Simulation summary

| crystal | space group | case | functional | result |
|---|---|---|---|---|
| NbWMo₂ | P2/m, #10 | biaxial ε∥ = +1%, (001) plane | PET-OMat-S (machine-learned potential) | energy relative to the unstrained cell 3.592 meV/atom; mean in-plane stress, positive in tension 3.446 GPa |
| Hf₃ZrMoWN₆ | R3, #146 | biaxial ε∥ = +1.2%, (0001) plane | MACE-MPA-0 (machine-learned potential) | energy relative to the unstrained cell 3.723 meV/atom; mean in-plane stress, positive in tension 4.218 GPa |
| MgZn2O3 | Imm2 | +3.6% shear strain between [001] and [100] | PET-OMAD-S (machine-learned potential) | energy relative to the unstrained cell 2.955 meV/atom; shear stress 2.244 GPa |
| BaSrTi₂O₆ | R3m, #160 | biaxial ε∥ = -0.75%, (0001) plane | PBEsol | energy relative to the unstrained cell 1.670 meV/atom; mean in-plane stress, positive in tension -2.688 GPa |
| GeSiO₄ | Cmmm, #65 | biaxial ε∥ = -1.5%, (001) plane | PBE | energy relative to the unstrained cell 5.612 meV/atom; mean in-plane stress, positive in tension -6.644 GPa |
| Ti₂N₂O | Cmc2₁, #36 | +1.5% (010) biaxial strain, out-of-plane dimension fixed | PBEsol | energy relative to the unstrained cell 6.059 meV/atom; mean in-plane stress, positive in tension 4.199 GPa |
| α-Rh₂O₃ | - | biaxial ε∥ = -0.8%, (0001) plane | SevenNet-0+D3(BJ) (machine-learned potential) | energy relative to the unstrained cell 0.825 meV/atom; mean in-plane stress, positive in tension -1.550 GPa |
| Fe₂Pt₃ | R3̄m, #166 | biaxial ε∥ = -0.5%, (0001) plane | EAM (force field) | energy relative to the unstrained cell 0.751 meV/atom; mean in-plane stress, positive in tension -1.760 GPa |
| Pb2SiSe4 | P21/c | +2% uniaxial strain along [001] | PBE | energy relative to the unstrained cell 0.587 meV/atom; uniaxial stress, positive in tension 0.329 GPa |
| W₃MoTeSe₇ | Pm, #6 | biaxial ε∥ = +1.5%, (001) plane | PBE+D3(BJ) | energy relative to the unstrained cell 5.884 meV/atom; mean in-plane stress, positive in tension 2.995 GPa |
| KNaNb₂O₆ | R3m, #160 | +2.4% shear, axes [0001] and [11̄00] | MACE-MPA-0 (machine-learned potential) | energy relative to the unstrained cell 0.107 meV/atom; shear stress 0.220 GPa |
| Zr₄As₅P₃ | Pm, #6 | +2.25% shear, axes [010] and [100] | PET-OMAD-S (machine-learned potential) | energy relative to the unstrained cell 3.216 meV/atom; shear stress 2.550 GPa |
| TiGeSi₂N₄O₂ | P1, #1 | uniaxial [010] strain of +1% | PBEsol | energy relative to the unstrained cell 0.507 meV/atom; uniaxial stress, positive in tension 1.403 GPa |
| fluorite-type CoSi₂ | - | uniaxial [111] strain of +3% | PET-OMat-S (machine-learned potential) | energy relative to the unstrained cell 6.030 meV/atom; uniaxial stress, positive in tension 4.440 GPa |
| VAl₃O₆ | R3, #146 | biaxial ε∥ = -1%, (0001) plane | PET-OMat-S (machine-learned potential) | energy relative to the unstrained cell 2.779 meV/atom; mean in-plane stress, positive in tension -4.953 GPa |
| HfSSe | P3m1, #156 | uniaxial [0001] strain of +4.5% | optB88-vdW | energy relative to the unstrained cell 4.654 meV/atom; uniaxial stress, positive in tension 1.188 GPa |